## C14H32B2CoO18 (P-1, no. 2)
r2SCAN+rVV10 results
cobalt 3d occupation number per atom: 7.2
occupied Co 3d band centre relative to the VBM: -1.76 eV
hydrogen 1s occupation number per atom: 0.4
occupied H 1s band centre relative to the VBM: -8.08 eV
boron 2p occupation number per atom: 1.3
occupied B 2p band centre relative to the VBM: -6.11 eV